Computed values

Task: estimate the LDA result for rhombohedral ordered SnS1.5Se0.5 [R-3m].
Answer: elastic constant C44 25.96 GPa, Poisson's ratio from the Hill-averaged bulk and shear moduli 0.240, isotropic aggregate VP 4.004 km/s, vt (polycrystal) 2.341 km/s and θD^el 271.1 K